First-principles data

1. clean (111) surface of palladium, surface Pd atom (bonded to 9 Pd, and to Mo of the adsorbate; level with the adsorbate-free surface's top heavy atom; one of 2 alike) beside the adsorbed product of the step MoCl5 → MoCl4* + Cl*, at a coverage of 0.95/nm²: RPBE ΔSCF on r²SCAN+rVV10 geometries (remark: its lab check passed, but had no case like this; may be in another magnetic state; the product may have lower forms) Pd 3d5/2 core-level binding energy (CLBE, Fermi-level reference, aligned to one measured peak) 334.79 eV, palladium 3d5/2 core-electron binding energy shift (ΔCEBE) from the same level in the substrate -0.29 eV
2. MgZnO₂ (Pmc2₁) with Ga replacing 3.12% of the Zn atoms, a dopant density of 6.6×10²⁰ cm⁻³, ordered alloy, periodic array of neutral dopants, at the undoped r2SCAN lattice, site symmetry m: r2SCAN (remark: not checked against measurements) ⟨d_NN⟩ around Ga 1.879 Å, minimum nearest-neighbour distance of Ga 1.872 Å, d_max(Ga–NN) 1.885 Å, displacement of the Ga atom from its ideal lattice site 0.00 Å, ⟨d_NN⟩ of the replaced atom in the pure host 1.982 Å
3. In-Ga-O in the amorphous phase (In:Ga at. ratio 3:1), In atom (bonded to 5 O; to 6 O without the defect; 2.33 Å from the defect) at interstitial H (charge -1; as a hydroxyl; nearest metals In at 2.3 Å, In at 2.4 Å, In at 2.7 Å, In at 2.9 Å and In at 2.9 Å): r2SCAN (remark: such values missed their lab check, which had only other elements; a learned potential made the glass; metals trap two of the electrons, and in HSE06 such forms are almost never as stable as charge +1) ¹¹⁵In quadrupole coupling C_Q (eQV_zz/h) 171 MHz, electric field gradient asymmetry parameter 0.85
4. monoclinic-phase HfO₂ (1̄11), bare prior to replacing O with 2 Cl (0.8 per square nanometre), recoil ejection of HfCl from the surface, outward-normal kick to the whole HfCl group incl. shared ligands, 6 Hf-O and 1 Cl-Hf bonds to the surface, Hf 2.45 Å below the highest atom, 1.31 nm² cell, 0 K, one trajectory, 19.76 eV recoil, departing fragment = kicked atoms plus ligands that stayed on them, minus any that broke away: r²SCAN molecular dynamics magnetic moment within the departing fragment's atomic spheres at 115.48 fs 0.00 μ_B, magnetic moment within the departing fragment's atomic spheres at 136.21 fs 0.00 μ_B, magnetic moment within the departing fragment's atomic spheres at 161.86 fs 0.00 μ_B, magnetic moment within the departing fragment's atomic spheres at 194.52 fs 0.00 μ_B, magnetic moment within the departing fragment's atomic spheres at 226.91 fs 0.00 μ_B, magnetic moment within the departing fragment's atomic spheres at 256.91 fs 0.00 μ_B
5. glassy LaAlO₃, reaction Al-O + CH3OH → Al-OCH3 + H-O of one molecule with one Al-O bond, at one 1.78 Å bond picked for a low transition state and for a low product, with the attacked Al bonded to 4 O, and the leaving O to 3 Al and 1 La at angles of 91°, 92° and 175° to the bond, in the product: r²SCAN+rVV10 (remark: a learned potential made the glass; other bonds change too; the attacked bond doesn't fully break) net atomic charge on the attacked Al (Bader) 2.50 e, q_Bader(leaving O) -1.49 e, Bader charge of the oxygen from the molecule -1.35 e, net Bader charge on the transferring H 0.62 e
6. interstitial Ga near the interface of amorphous Al2O3 on amorphous InGa3Zn2O8, 6.7 Å into the amorphous InGa3Zn2O8 from interface 1, bonded to 5 O at charge +3: HSE06 (remark: one site in one model; the defect moves or rebonds away from this site) total spin magnetisation in charge state +3 0.00 μ_B, shortest bond distance from the Ga atom, to a neighbouring O, charge state +3 1.874 Å, IAO partial charge on Ga (charge state +3) 1.04 e
7. product complex of the gas-phase protolysis Rh(C2H4)2Cp + CH3SH → Rh(C2H4)2(CH3S) + CpH, in the singlet electronic state: PBE0-D3(BJ)//ωB97X-D3(BJ) (remark: not checked against measurements) enthalpy relative to the separated reactants at 298 K 45.9 kJ/mol
8. SiO2 on GaN(1-100), Si atom (bonded to 3 O at 1.57 to 1.85 Å and 1 N at 1.79 Å; 2.2 Å from the defect's centre; 0.7 Å into the amorphous SiO2 from the interface) at an O vacancy (charge +2; 1.4 Å into the amorphous SiO2 from the interface) in a stack: HSE06 (remark: one small model of the interface) Si IAO charge (ground state) 1.71 e
9. SiH₃CH₃* → SiH₂CH₃* + H* on CoSi₂(111), Si-terminated, 3.4 acac nm⁻² precoverage, 1.49 nm² cell, acac: acetylacetonate: RPBE//rev-vdW-DF2 (remark: the surface itself rearranges; the layer has a lower arrangement that the search missed; the reactant is unbound in this method, so this means little) intrinsic activation energy of the surface step, from the adsorbed reactant 2.21 eV
10. gaseous WF4Cl, name: chlorotetrafluorotungsten: G0W0@ωB97X-D3(BJ)//ωB97X-D3(BJ) (remark: not checked against measurements) IE of occupied level 19, numbered from the top with degenerate levels merged 18.8 eV, IE of occupied level 20, numbered from the top with degenerate levels merged 26.0 eV, IE of occupied level 21, numbered from the top with degenerate levels merged 35.9 eV, IE of occupied level 22, numbered from the top with degenerate levels merged 36.6 eV, IE of occupied level 23, numbered from the top with degenerate levels merged 37.4 eV, IE of occupied level 24, numbered from the top with degenerate levels merged 38.2 eV
11. bare (110)-oriented NiAl surface, ordered monolayer of the phosphonic acid C8H19O3P (R-PO(OH)2 → RPO3* + H2, R = octyl), Γ = 4.33 molecules nm⁻², 1/cell: rev-vdW-DF2 (remark: this kind of calculation missed its lab check; such changes were mostly too negative) work function difference (coated minus uncoated) -2.04 eV
12. gaseous LaCl3(NMe3), name: trichloro(trimethylamine)lanthanum: B2GP-PLYP-D3(BJ)//ωB97X-D3(BJ) (remark: not checked against measurements) VIE 10.62 eV, ionization energy (adiabatic, cation in loosely held pieces) 8.67 eV, adiabatic EA 0.50 eV, vertical detachment energy of the anion 1.16 eV